Cr3Si [Pm-3n]
functional: DFT (PBEsol)
electronic density of states near the Fermi level (within about 0.2 eV): 0.715 states/eV per atom

chalcopyrite ZnSiAs2, biaxial ε∥ = -2%, (100) plane
functional: DFT (PBEsol)
remark: without LO-TO splitting
top zone-centre optical mode: 403 cm⁻¹